Within r²SCAN, the (101) surface of Pd5AlP in P4/mmm is found to have a surface formation energy of 1.54 J/m^2.

Within r²SCAN, the (10-14) surface of Y2Ni15Cu2 in R-3m is found to have a surface formation energy of 2.21 J/m^2.

The (20-25) surface plane of Mg<sub>2</sub>Ni<sub>3</sub>P in No. 166 (spin polarization neglected) was studied in r²SCAN, where its surface formation energy equals 1.59 J/m^2.

Within r²SCAN, the (21-31) surface plane of Chevrel-phase YbMo<sub>6</sub>S<sub>8</sub> (remark: perhaps lowered by a distortion) is found to have a surface formation energy of 0.63 J/m^2.

The (130) surface plane of LiBa<sub>4</sub>CaSi<sub>8</sub>B<sub>4</sub>O<sub>28</sub> in No. 8 was studied in r²SCAN (remark: perhaps lowered by a distortion), where its surface formation energy equals 0.96 J/m^2.

Within GGA-PBEsol, the (001) surface plane of Sn<sub>5</sub>Se<sub>7</sub> in No. 12 is found to have a surface formation energy of 0.15 J/m^2.

The (10-10) surface of Mn3WO6 in R-3 was studied in r2SCAN+U+rVV10, where its surface formation energy equals 1.26 J/m^2.

Within r²SCAN, the (11-4) surface of Cu10Cd3Zn2Sn5S20 in C2 (remark: may be polar) is found to have a surface formation energy of 0.54 J/m^2.

Within r2SCAN+D4, the (001) surface of TaMoTe4 in Pmn21 is found to have a surface formation energy of 0.19 J/m^2.

The (116) surface plane of Ca<sub>2</sub>Pd<sub>2</sub>Pt<sub>2</sub>P<sub>3</sub> in No. 119 was studied in r²SCAN, where its surface formation energy equals 1.15 J/m^2.

The (210) surface plane of cubic RuO<sub>4</sub> was studied in r2SCAN+rVV10, where its surface formation energy equals 0.18 J/m^2.

The (010) surface plane of La<sub>2</sub>MgTiO<sub>6</sub> in No. 14 was studied in r²SCAN, where its surface formation energy equals 1.26 J/m^2.

Within r²SCAN, the (10-16) surface plane of MgNi<sub>2</sub>Sb in No. 194 (spin polarization neglected) is found to have a surface formation energy of 1.23 J/m^2.

Within r2SCAN+rVV10, the (101) face of SnHgAg2Te2Se2 in P1, triclinic is found to have a surface formation energy of 0.39 J/m^2.

Within GGA-PBEsol, the (210) surface of ZnZr8N4 in I4/m is found to have a surface formation energy of 1.95 J/m^2.

Within r²SCAN, the (211) surface plane of MgZrGa<sub>2</sub> in No. 123 is found to have a surface formation energy of 1.32 J/m^2.

Within r2SCAN+rVV10, the (101) surface plane of realgar (As<sub>4</sub>S<sub>4</sub>) in No. 14 is found to have a surface formation energy of 0.19 J/m^2.

The (111) surface plane of Sm<sub>3</sub>Au<sub>3</sub>Sb<sub>4</sub> in No. 220 was studied in r2SCAN+rVV10, where its surface formation energy equals 1.22 J/m^2.

The (201) surface plane of melilite-type Ca<sub>2</sub>ZnGe<sub>2</sub>O<sub>7</sub> was studied in r²SCAN, where its surface formation energy equals 0.90 J/m^2.

The (122) surface plane of CaYMg<sub>6</sub> in No. 38 was studied in r²SCAN, where its surface formation energy equals 0.80 J/m^2.

Within r²SCAN, the (10-11) surface plane of PdRhO<sub>2</sub> in No. 166 is found to have a surface formation energy of 1.57 J/m^2.

The (110) surface plane of HfGe<sub>2</sub>O<sub>6</sub> in No. 15 was studied in r²SCAN, where its surface formation energy equals 0.91 J/m^2.

Within r²SCAN, the (132) surface plane of ordered Mg<sub>0.2</sub>Cd<sub>0.8</sub>O in No. 82 is found to have a surface formation energy of 1.03 J/m^2.

Within r²SCAN, the (121) surface plane of Fe<sub>4</sub>Ir in No. 87 is found to have a surface formation energy of 2.54 J/m^2.